Simulation summary

- reaction RuCp2(g) + 45/4 O2(g) → Ru(s) + 10 CO2(g) + 5/2 H2(g) + 5/2 H2O(g): rev-vdW-DF2 (remark: this method missed its lab check, putting depositions too far uphill) electronic reaction energy -46.68 eV, reaction free energy with each gas at 1 bar (200 °C) -48.23 eV, reaction free energy with each gas at 1 bar (300 °C) -48.53 eV, reaction free energy with each gas at 1 bar (400 °C) -48.85 eV
- reaction Zr(N(CH3)2)3Cp(g) + Si2Cl6(g) + 4 H2(g) → ZrSi2(s) + 3 CH3NCH2(g) + 5/2 C2H4(g) + 6 HCl(g): RPBE//rev-vdW-DF2 (remark: this method missed its lab check, putting depositions too far uphill) electronic reaction energy 6.72 eV, reaction free energy with each gas at 1 bar (200 °C) 2.28 eV, reaction free energy with each gas at 1 bar (300 °C) 1.39 eV, reaction free energy with each gas at 1 bar (400 °C) 0.52 eV